Computed values

LaAlO3 [C2/c] | PBEsol | theoretical minimum direct band gap 4.561 eV [measured: LaAlO3 (perovskite, R-3c): band gap 5.6 eV]
rhombohedral PdPtLa$_{2}$ [R$\bar{3}$m, rhombohedral] | PBEsol (remark: without LO-TO splitting) | ω$_{max}$(Γ) 139 cm^-1
orthorhombic Zn$_{2}$CdS$_{3}$ [Imm2, orthorhombic], (100) surface, film thickness 3.9 Å | rev-vdW-DF2 | IP 6.19 eV
monoclinic WTaS$_{3}$Se [Cm, monoclinic] | HISS | DOS near E$_{F}$ (about ±0.4 eV) 0.313 states/eV per atom